Simulation summary

Q: What does harmonic transition-state theory on RPBE//rev-vdW-DF2 give for the reaction CH$_{2}$CHC(a) → CHCHC(a) + H(a) on δ-Ni$_{2}$Si(100), Ni termination, b < a < c axis convention?
A: The log10 of the forward rate constant in s⁻¹ (200 °C) is 3.5, the log10 of the forward rate constant in s⁻¹ (300 °C) is 5.1, the log10 of the forward rate constant in s⁻¹ (400 °C) is 6.3 and the log10 of the backward rate constant in s⁻¹ (300 °C, per site at unit coverages) is 5.8.

Task: estimate the harmonic transition-state theory on RPBE//rev-vdW-DF2 result for *Mo(CO)6 + *O → *Mo(CO)5 + *CO2 on Mo(111) (remark: a lower minimum lies just before the saddle).
Answer: log10 of the forward rate constant in s⁻¹ (200 °C, per site at unit coverages) 0.4, log10 of the forward rate constant in s⁻¹ (300 °C, per site at unit coverages) 2.7 and log10 of the forward rate constant in s⁻¹ (400 °C, per site at unit coverages) 4.4